Calculated properties

compound	symmetry	case	theory	remark	Fermi-contact hyperfine coupling a for silicon-29 [MHz]	anisotropic ²⁹Si hyperfine constant b (A∥ = a + 2b) [MHz]
diamond cubic Si	Fd-3m	Ni on Si's site, charge -2, spin 1, about C3v symmetry, nucleus: Si with 4 Si at 2.34 to 2.36 Å, 3.95 Å from the atom with the most spin, mean of 3 alike	DD-PBE0 on HSE06 geometries	the isotropic part lacks core polarization	4.25	0.17